* interstitial O impurity at an asymmetric Σ27 grain boundary in fcc Cu, (1 -4 1)/(-11 -4 5), misorientation 35.4°, site ranked 1 of 91 by stability with a machine-learned interatomic potential (1 = most stable), 1.23 solute atoms/nm²: r2SCAN meta-GGA (remark: not checked against measurements) segregation energy, E_seg = E(segregated) − E(most stable site in bulk Cu) -1.31 eV